Computed values

At the vdW-DF3-opt2 level, tetragonal LiYF4 shows a bulk modulus of 85 GPa. Experimentally, LiYF4 (I41/a) has a bulk modulus of 81 GPa.